Simulation summary

When ZnPd₆Mo [P4/mmm] is calculated with BEEF-vdW, the density of states within about 0.4 eV of the Fermi level is 0.704 states/eV per atom.
When a Cd substitutional on Ga in GaRh₂CaGe [I4mm] (1 in 5) is calculated with r2SCAN, the density of states within about 0.4 eV of the Fermi level is 0.397 states/eV per atom.